Calculated properties

trigonal SrTa₂O₆ (space group P3̄1m), (101̄1) surface, film thickness 10.4 Å | HSEsol+SOC (remark: doubtful: it includes the strain energy of another functional's geometry) | surface energy 0.79 J/m²
MgAlGaO4 (space group Imma) | LDA (remark: doubtful: it includes the strain energy of another functional's geometry) | formation energy -2.91 eV per atom
monoclinic FrAsSe₃ (space group P2₁) | DD-RSH-CAM | computed widest gap near the Fermi level 2.674 eV | computed gap between filled and empty levels 2.674 eV
monoclinic In₆AlGa₃P₁₀ (space group C2) | r²SCAN | hole mass (harmonic mean over directions) 0.221 m_e | energy of mixing from In3Ga2P5 and In3Al2P5 in the I-4m2 structure 0.723 meV/atom